Computed values

When the reaction RuCp2 → Ru(C5H5)* + C5H5* (dissociative adsorption) on Ir(111), with a quarter layer of O in fcc hollows (2×2) (1.02 nm² cell) is calculated with r2SCAN+rVV10, the zero-point vibrational energy (ZPVE) correction to the adsorption energy of the reactant before it reacts is -0.10 eV and the difference in zero-point energy between the product and the separated reactants (product minus reactants) is -0.05 eV.

We ran HSE06 on r2SCAN geometries on a Ga atom (bonded to 4 O at 1.83 to 1.87 Å) in a-In–Ga–Zn–O with cation ratio In:Ga:Zn = 2:2:1 (defect-free, quenched sample 7) (remark: such values missed their lab check; a learned potential made the glass) and found that its ⁷¹Ga quadrupolar coupling constant C_Q is -7.9 MHz.

We ran r²SCAN on an excess oxygen atom in a-Ta₅₀N₃₂O₁₈ (in one cell, at the highest saddle of the easiest endless path, with nearby atoms Ta 1.93, Ta 1.97, Ta 2.30, Ta 2.41 Å away) (remark: a learned potential made the glass; no mode is imaginary here, as the unstable one also moves the host) and found that its O vib. freq. (lowest of 3, fixed host) is 223 cm^-1, its vibrational wavenumber of O in the frozen host (intermediate of three modes) is 252 cm^-1 and its frequency of the highest of three localized O vibrations with the host held fixed is 788 cm^-1.

When the O atom (of those within 4 Å) whose 1s level changes most at an O vacancy holding two H (charge 0) in amorphous In-Ga-Zn oxide (In:Ga:Zn = 2:1:1) is calculated with LAK ΔSCF on r2SCAN geometries (remark: not checked against measurements; a learned potential made the glass; some sites include a lasting rearrangement of the glass), the mean shift in O 1s core-electron binding energy (ΔCEBE) across 6 sites, measured from the oxygen average in the defect-free film is 0.07 eV, the lowest O 1s core-level shift among 6 sites, relative to the mean O 1s binding energy of the defect-free film is -0.54 eV, the O 1s BE shift vs. the defect-free film's O mean (highest of 6 sites) is 0.63 eV and the dispersion (1 s.d.) of oxygen 1s core-level shifts among 6 sites is 0.41 eV.